Calculated properties

1. bare InAs(110), etch step HF(g) → F (on 1 In) + H (on 1 As) (HF splitting its H-F bond, starting over In and As), 1.57 nm² cell: RPBE//r2SCAN+rVV10 (remark: not checked against measurements) E(TS) − E(adsorbed reactants) 0.45 eV, E(TS) − E(separated reactants) 0.21 eV, Ea (reverse) 0.31 eV
2. single Ti adatom at a densely packed step edge of Au(100): r2SCAN+rVV10 (remark: the adatom is metastable, as it's lower once it enters or rearranges the surface) first-neighbor distance to Au at the foot of the step 2.64 Å, Bader partial charge at the base of the step 1.37 e, Hirshfeld spin moment, absolute value, at the step's foot 1.53 Bohr magnetons
3. P diffusion along the coincidence interface of Mo(110) with Ti-terminated TiN(111), 14:13 coincidence cell, rotation angle 0.8°, TiN strained by 0.2% and -2.7%: r²SCAN (remark: this method missed its lab check; an idealized interface) vacancy-mediated migration barrier of substitutional P on Mo sites along [-111], as an P–vacancy pair 1.45 eV, vacancy-mediated migration barrier of substitutional P on Mo sites along [1-12], as an P–vacancy pair 1.45 eV, Em(P_i) along [-111], interstitial or interstitialcy 2.60 eV, Em(P_i) along [1-12], interstitial or interstitialcy 2.60 eV
4. cuprite cuprous oxide, Zn–vacancy complex (Zn_Cu–Vac_O), defect charge of -1: r²SCAN q_Bader(Cu) averaged over 2 atoms 3.3 Å from the defect center 0.56 e, Bader charge of one O atom 3.5 Å from the defect center -1.10 e, Bader charge of one O atom 3.6 Å from the defect center -1.11 e, Bader charge of one O atom 3.7 Å from the defect center -1.11 e, Bader charge of one Cu atom 3.8 Å from the defect center 0.53 e, q_Bader(Cu) averaged over 2 atoms 3.9 Å from the defect center 0.53 e
5. bare Co(0001), band of the bend of NH bonded to C and two Co (the 3rd highest in wavenumber of 3 such; one mode per cell) at the reacting site after the step aniline → NHPh* + H* (aniline dissociates at a bond to H), 0.8 nm² cell: r2SCAN+rVV10 (remark: the product may have lower forms) relative weight of the specified vibration in the band 76 %
6. α-quartz silica [P3221, no. 154], Al–Na complex (Al_Si–Na_i), charge -1, spin 1/2, about C1 symmetry, nucleus: Si with 4 O at 1.65 to 1.78 Å, with the most spin: PBEsol on HSE06 geometries (remark: this charge is never the stable one) spin density integrated over the atom's Voronoi cell 0.492 electrons
7. 4H-silicon carbide [P63mc, no. 186], Al–N complex (Al_Si–N_C), 4H polytype, charge 0, on the Si site with 4 C at 1.88 to 1.89 Å and the C site with 4 Si at 1.88 to 1.90 Å, atom: C with 3 Si at 1.84 to 1.86 Å and 1 Al at 1.96 Å, 2.0 Å from the defect: r²SCAN QTAIM atomic charge of C in the ground state -2.78 e, change in C Bader charge relative to the perfect crystal -0.05 e
8. acid hydrolysis of the Zr–O bond in the ZrO2 cluster model Zr(OH)3-OZr(OH)3 by aqueous H3O⁺, no added explicit water, 1 mol L⁻¹ etchant, hydrolytic cleavage path: ωB97M-V/C-PCM//B3LYP-D4 (remark: this method missed its lab check; includes the metal's uptake of water; the metal may hold too few waters; with so few waters the separated reactants lie too high, so the etchant seems too reactive; forms with a further bridge, which can be much lower, were left out) Gibbs energy change ΔG for forming the prereaction complex from the separated reactants at 25 °C -110.3 kJ mol⁻¹, ΔG‡ (Zr–O cleavage, 25 °C, vs. separated reactants) -16.0 kJ mol⁻¹, free energy of the product complex with respect to the isolated reactants at 25 °C -12.1 kJ mol⁻¹
9. zinc blende Zn0.67Mg0.33O doped with In on 4.17% of cation sites, charge-compensated by cation vacancies on 2.08% of cation sites, fully relaxed Zn29Mg16In2O48 supercell, one special quasi-random structure: DFT-LDA (remark: not checked against measurements) energy relative to the wurtzite phase 37.0 meV per formula unit
10. clean AlN(10-10) slab, C atom (bonded to 3 H and C; one of 3 alike) of intact adsorbed GaEt3, adsorption density 1.08 nm⁻²: r2SCAN+rVV10 (remark: at best metastable, as a reacted form is lower) C-H bond length (min) 1.09 Å, largest bond length d(C–H) 1.11 Å, d_C-C 1.53 Å, vertical offset Δz from the highest non-H atom of the pre-adsorption surface 2.7 Å
11. single Nb adatom on monolayer WSe2: HSE06//r2SCAN+rVV10 (remark: the same calculation in r2SCAN+rVV10 missed its lab check on barriers; the adatom is metastable, as it's lower once it enters or rearranges the surface) activation energy for adatom hopping along the easiest direction 0.368 eV
12. Si-doped AlAs (F-43m, 6.8×10²⁰ cm⁻³, 3.12% of As sites substituted), periodically repeated neutral dopants, lattice constants fixed at the undoped r2SCAN values, no SOC: LAK on r2SCAN geometries (remark: not checked against measurements) spectral weight of the unfolded band at the Fermi surface 70 %, Si band character at EF 12 %, contribution of the replaced host atom to the band at the Fermi surface before doping 2.5 %